optB88-vdW//r2SCAN+rVV10 gives the reaction [C4H9N]H* + HfCp(NMe2)3 → [C4H9N]Hf(C5H5)(NMe2)2* + HNMe2 (HfCp(NMe2)3 = (cyclopentadienyl)tris(dimethylamido)hafnium) at a full inhibitor layer of butylamine (bound by BuNH2 → C4H10N* + ½ H2; 6.1 per nm²) on bare W(110) (1.48 nm² cell) (remark: not checked against measurements; from a constrained structure, not a true saddle) an E_TS relative to the separated reactants of 11.88 eV and an E_a from the adsorbed state of 12.69 eV.
HSE06-D3(BJ)//r2SCAN+rVV10 gives the reaction N-H* + Ru(EtCp)2 → N-Ru(EtCp)* + EtCpH (Ru(EtCp)2 = bis(ethylcyclopentadienyl)ruthenium) at a full inhibitor layer of benzoic acid (bound by PhCOOH + NH2* → C7H5O2* + NH3; 4.3 per nm²), less one molecule per cell, on amorphous Si3N4 surface with 4.3 NH2 nm⁻² and 4.3 NH nm⁻² (1.16 nm² cell) (remark: not checked against measurements; from a constrained structure, not a true saddle; its edge-sharing tetrahedra may be unusually reactive; one patch of a glass that a learned potential made; the slab has a lower form) an E_TS relative to the separated reactants of 4.89 eV, an E_a from the adsorbed state of 5.73 eV and a shift of the transition-state energy by the inhibitor, inhibited less uninhibited surface, each at its best site of 3.22 eV.
r2SCAN+rVV10 predicts that the reaction O-[C3H9Si]* + WF6 → O-WF5* + [C3H9Si]F at a full inhibitor layer of (dimethylamino)trimethylsilane (bound by SiMe3(NMe2) + H* → SiC3H9* + C2H7N; 2.8 per nm²), less one molecule per cell, on amorphous SiO2 with 4.1 OH per nm² (1.45 nm² cell) (remark: not checked against measurements; one patch of a glass that a learned potential made; the slab has a lower form) has an E_TS relative to the separated reactants of 1.32 eV, an E_a from the adsorbed state of 1.72 eV, a ΔE, separated reactants → adsorbed products of -0.71 eV and an energy of the separated products relative to the separated reactants of -0.16 eV.
optB88-vdW//r2SCAN+rVV10 gives the reaction HfCl4 → HfCl3* + Cl* at a full inhibitor layer of butylamine (bound by BuNH2 → C4H10N* + ½ H2; 2.5 per nm²) on Ru(0001) (clean surface) (1.57 nm² cell) (remark: not checked against measurements; the inhibitors move aside, over an unknown barrier) an E_TS relative to the separated reactants of -1.52 eV, a shift of the transition-state energy by the inhibitor, inhibited less uninhibited surface, each at its best site of 0.72 eV and a ΔE, separated reactants → adsorbed products of -1.78 eV.
HSE06-D3(BJ)//r2SCAN+rVV10 gives the reaction Mo(CO)6 → Mo(CO)5* + CO at a full inhibitor layer of butanoic acid (bound by nPrCOOH + OH* → C4H7O2* + H2O; 4.5 per nm²), less one molecule per cell, on non-crystalline Al2O3 with 7.2 surface OH groups per square nanometer (1.11 nm² cell) (remark: not checked against measurements; an unconfirmed saddle; one patch of a glass that a learned potential made; the reference layer relaxed to a lower form; the slab has a lower form) an E_TS relative to the separated reactants of 1.25 eV and an E_a from the adsorbed state of 2.13 eV.